Calculated properties

| compound | space group | case | theory | result |
|---|---|---|---|---|
| Au5AgGa2 intermetallic | I4/mcm | Cu_{Ag} center, 1 in 4 | optPBE-vdW | average DOS within approximately ±0.4 eV of the Fermi level 0.264 states/eV per atom |
| thallium lead selenide Tl2Pb2Se3 | C2/m | (1 1 0) slab, 4.1 Å film | DFT (PBEsol) | calculated minimum direct band gap 1.349 eV |